DFT results

P on N's site in wurtzite AlN (P63mc) (charge +3, spin 1/2, about C1 symmetry, nucleus: Al with 3 N at 1.83 to 1.85 Å and 1 P at 2.51 Å, 2.51 Å from the atom with the most spin) was studied in r²SCAN on HSE06 geometries (remark: a lower, rearranged state exists), where its ²⁷Al CQ equals 20.3 MHz and its net spin within the atom's Voronoi cell equals 0.057 electrons.

Within DD-PBE0 on HSE06 geometries, Zr at the Al position in α-aluminum oxide (R-3c) (charge 0, spin 1/2, about C1 symmetry, nucleus: Al with 6 O at 1.83 to 1.98 Å, 3.64 Å from the atom with the most spin) is found to have a ²⁷Al CQ of -3.18 MHz and a net spin within the atom's Voronoi cell of 0.003 electrons.